| formula | space group | case | functional | remark | result | experiment |
|---|---|---|---|---|---|---|
| TiCo | P-6m2 | - | DFT-PBEsol | - | D(E) averaged from about 0.2 eV below to about 0.2 eV above E_F 1.337 states/eV per atom; average electron speed at the Fermi level 2.237 10⁵ m/s | - |
| SnGeSe₄ | P3̄m1 | - | rev-vdW-DF2 | - | D(E) averaged from about 0.2 eV below to about 0.2 eV above E_F 0.266 states/eV per atom | - |
| Hf | Im-3m | - | DFT-PBEsol | - | D(E) averaged from about 0.2 eV below to about 0.2 eV above E_F 1.794 states/eV per atom; average electron speed at the Fermi level 4.107 10⁵ m/s | - |
| VCo₃N | Pm3̄m | +1.5% biaxial strain in the (001) plane | DFT-PBEsol | - | D(E) averaged from about 0.2 eV below to about 0.2 eV above E_F 1.152 states/eV per atom; spin polarization ratio near the Fermi energy 35.97 %; maximum site-projected spin moment 1.295 Bohr magnetons | - |
| CaSrSn₂Se₆ | P4/mmm | - | DFT-r2SCAN | - | D(E) averaged from about 0.2 eV below to about 0.2 eV above E_F 0.459 states/eV per atom; total-energy difference E − E_Imm2 243.9 meV/atom | - |
| EuScAl8 | C2/m | -2.25% uniaxial strain along [010] | DFT-PBEsol | - | D(E) averaged from about 0.2 eV below to about 0.2 eV above E_F 0.522 states/eV per atom; spin polarization ratio near the Fermi energy 14.52 %; maximum site-projected spin moment 6.668 Bohr magnetons | - |
| BiSn | Fm3̄m | -1% uniaxial strain along [110] | PBE+D3(BJ) | doubtful: the k-mesh, or the interpolation on it, may be too coarse | D(E) averaged from about 0.2 eV below to about 0.2 eV above E_F 0.564 states/eV per atom; average electron speed at the Fermi level 13.02 10⁵ m/s | - |
| NbSe₂ | - | free-standing 2D crystal | DFT-PBE | - | D(E) averaged from about 0.2 eV below to about 0.2 eV above E_F 0.906 states/eV per atom; in-plane ⟨Y_2D⟩ 77.92 N/m | - |
| PtCu₂Al₃ | Fmm2 | - | optB88-vdW | - | D(E) averaged from about 0.2 eV below to about 0.2 eV above E_F 0.351 states/eV per atom | - |
| ZrRuSiN | R3m | - | DFT (LDA) | - | D(E) averaged from about 0.2 eV below to about 0.2 eV above E_F 0.797 states/eV per atom; average electron speed at the Fermi level 2.217 10⁵ m/s | - |
| CsKSnN₂ | P4̄m2 | - | r²SCAN+rVV10 | - | D(E) averaged from about 0.2 eV below to about 0.2 eV above E_F 0.617 states/eV per atom | - |
| SnGe | P6₃/mmc | - | DFT-PBE | - | D(E) averaged from about 0.2 eV below to about 0.2 eV above E_F 0.509 states/eV per atom; average electron speed at the Fermi level 9.826 10⁵ m/s | - |
| SiC | P6̄m2 | - | GFN1-xTB (tight binding) | - | D(E) averaged from about 0.2 eV below to about 0.2 eV above E_F 0.402 states/eV per atom; average electron speed at the Fermi level 5.712 10⁵ m/s; total-energy difference E − E_R3m 1362 meV/atom | - |
| Ta₄VN₅ | P6̄m2 | -0.8% biaxial strain in the (0001) plane | DFT-PBEsol | - | D(E) averaged from about 0.2 eV below to about 0.2 eV above E_F 0.063 states/eV per atom; strain energy E_s 3.495 meV/atom; average in-plane stress (σ_xx + σ_yy)/2 (tensile > 0) -6.702 GPa | - |
| KIn₂CAs | P4mm | on the lattice of KIn2CP | WC | doubtful | D(E) averaged from about 0.2 eV below to about 0.2 eV above E_F 0.169 states/eV per atom | - |
| Bi₂RuAlO₆ | Fm3̄m | - | DFT-PBE | - | D(E) averaged from about 0.2 eV below to about 0.2 eV above E_F 0.413 states/eV per atom; spin polarization ratio near the Fermi energy -35.02 % | - |
| B2 PdMn | Pm3̄m | - | DFT-PBEsol | not the ground state | D(E) averaged from about 0.2 eV below to about 0.2 eV above E_F 0.553 states/eV per atom; average electron speed at the Fermi level 6.031 10⁵ m/s; spin polarization ratio near the Fermi energy -40.92 %; maximum site-projected spin moment 3.902 Bohr magnetons | PdMn (P4/mmm): ordered moment = 4.4 μB (for Mn, neutron diffraction) |
| Cd₂Zn₂S₃Te | Pmmm | on the lattice of Cd2Sn2S3Te | LAK | - | D(E) averaged from about 0.2 eV below to about 0.2 eV above E_F 0.121 states/eV per atom | - |
| V₂O₅ | I4/mmm | on the lattice of Ta2O5 | DFT-PBEsol | - | D(E) averaged from about 0.2 eV below to about 0.2 eV above E_F 0.389 states/eV per atom | - |
| Ta4GeC3 | P-43m | - | DFT (LDA) | - | D(E) averaged from about 0.2 eV below to about 0.2 eV above E_F 0.363 states/eV per atom | - |
| TaNi | P4/nmm | at 7.5 GPa | DFT-PBE | - | D(E) averaged from about 0.2 eV below to about 0.2 eV above E_F 0.536 states/eV per atom; average electron speed at the Fermi level 4.573 10⁵ m/s | - |
| TiWGe | P6̄2m | - | DFT-PBEsol | - | D(E) averaged from about 0.2 eV below to about 0.2 eV above E_F 0.890 states/eV per atom; G_VRH 70.89 GPa; Young's modulus (Voigt–Reuss–Hill average) 190.0 GPa; elastic modulus C11 300.6 GPa; elastic modulus C12 181.8 GPa; elastic modulus C13 143.5 GPa | - |
| HfNbTiN3 | Imm2 | - | DFT-PBEsol | - | D(E) averaged from about 0.2 eV below to about 0.2 eV above E_F 0.363 states/eV per atom | - |
| Pd₄GeSi₃ | Pm | -2% biaxial strain in the (010) plane | RPBE | - | D(E) averaged from about 0.2 eV below to about 0.2 eV above E_F 0.232 states/eV per atom | - |
| YAgAs₂ | P4/nmm | - | DFT-PBE | - | D(E) averaged from about 0.2 eV below to about 0.2 eV above E_F 0.286 states/eV per atom | - |
| Li₂ScTa | Pmm2 | - | DFT-r2SCAN | - | D(E) averaged from about 0.2 eV below to about 0.2 eV above E_F 0.719 states/eV per atom; average electron speed at the Fermi level 3.393 10⁵ m/s | - |
| LiVO₂ | R3̄m | -3% uniaxial strain along [0001] | DFT-PBEsol | - | D(E) averaged from about 0.2 eV below to about 0.2 eV above E_F 0.513 states/eV per atom; average electron speed at the Fermi level 2.839 10⁵ m/s; strain energy E_s 6.092 meV/atom; longitudinal stress in uniaxial tension (+) or compression (−) -7.621 GPa | - |
| AuIn | P4/mmm | +1% uniaxial strain along [001] | DFT-PBE | - | D(E) averaged from about 0.2 eV below to about 0.2 eV above E_F 0.320 states/eV per atom; average electron speed at the Fermi level 11.41 10⁵ m/s; strain energy E_s 0.536 meV/atom; longitudinal stress in uniaxial tension (+) or compression (−) 0.890 GPa | - |
| Ti | P6/mmm | +1.6% biaxial strain in the (11-20) plane | DFT-PBE | - | D(E) averaged from about 0.2 eV below to about 0.2 eV above E_F 1.023 states/eV per atom; strain energy E_s 6.156 meV/atom; average in-plane stress (σ_xx + σ_yy)/2 (tensile > 0) 3.421 GPa | - |
| BVSi₂ | R3m | - | revTPSS | - | D(E) averaged from about 0.2 eV below to about 0.2 eV above E_F 0.445 states/eV per atom; average electron speed at the Fermi level 4.714 10⁵ m/s | - |
| Y₂CNIBr | - | free-standing 2D crystal, on the lattice of La2CNIBr | DFT (LDA) | - | D(E) averaged from about 0.2 eV below to about 0.2 eV above E_F 0.210 states/eV per atom | - |
| Li3Au | Fm-3m | - | DFT-PBEsol | - | D(E) averaged from about 0.2 eV below to about 0.2 eV above E_F 0.332 states/eV per atom; average electron speed at the Fermi level 7.100 10⁵ m/s | - |